Simulation summary

gas-phase reaction [Ti(OEt)4]2 → 2 Ti(OEt)4 / a collision-limit estimate on ωB97M(2)//PBE0-D3(BJ) (remark: not checked against measurements) / log10 of an upper bound on the high-pressure rate constant in s⁻¹ at 200 °C 8.8 / log10 of an upper bound on the high-pressure rate constant in s⁻¹ at 300 °C 11.1 / log10 of an upper bound on the high-pressure rate constant in s⁻¹ at 400 °C 12.6
gas-phase reaction AsH2(vinyl) → AsH2 + vinyl / a collision-limit estimate on CCSD(T)//PBE0-D3(BJ) (remark: not checked against measurements) / log10 of an upper bound on the high-pressure rate constant in s⁻¹ at 200 °C -14.3 / log10 of an upper bound on the high-pressure rate constant in s⁻¹ at 300 °C -8.6 / log10 of an upper bound on the high-pressure rate constant in s⁻¹ at 400 °C -4.6